Computed values

Calculations on Nb3CN2 (Amm2) with vdW-DF2 yield a DOS near EF (about ±0.2 eV) of 0.281 states/eV per atom.